Calculated properties

Calculations on a slab model of the orthorhombic Pbcn Hf0.5Zr0.5O2 (111) surface (free-standing, 5 cation layers) (hkl for a 4.9 × 5.7 × 5.2 Å cell, Hf/Zr planes alternating, 2 × (O → NH) per face per 48 Å²) with LDA on r2SCAN+rVV10 geometries (remark: not checked against measurements; it may have no barrier to the lower form; sensitive to the arrangement of H; only metastable) yield a magnitude of the difference between its faces' vacuum levels of 0.12 eV.

Calculations on a slab model of the orthorhombic Pca21 HfO2 (010) surface (free-standing, 3 cation layers) (polar along c, both faces bare) with PBEsol on r2SCAN+rVV10 geometries (remark: not checked against measurements; it may have no barrier to the lower form; only metastable) yield a magnitude of the difference between its faces' vacuum levels of 0.22 eV.

Calculations on a free-standing (010) film of 6 cation layers cut from polar orthorhombic (Pca21) ZrO2 (polar axis c, with 2 HF taken up on each face per 27 Å² cell) with r2SCAN on r2SCAN+rVV10 geometries (remark: not checked against measurements; sensitive to the arrangement of H) yield a magnitude of the difference between its faces' vacuum levels of 0.00 eV.